Simulation summary

* TiWAl6 [P4/mmm, No. 123], Hf_Ti center, 1 out of 4: PBEsol (remark: doubtful: it includes the strain energy of another functional's geometry) substitution energy E_sub 0.21 eV
* WMo3Se2Te6 [P3m1], Bi substituting for Mo (site 1 of 3), 1 in 9: rVV10 substitution energy E_sub 2.81 eV
* 3R-MoSe2, As_Se center (site 2 of 2), 1 out of 24: r²SCAN+D3(BJ) substitution energy E_sub 1.48 eV
* SrMgCuSb2 [P3m1], Si substituting for Sb (next to 1 Cu and 3 Mg), 1 in 12: PET-OMat-S (machine-learned potential) substitution energy E_sub 1.33 eV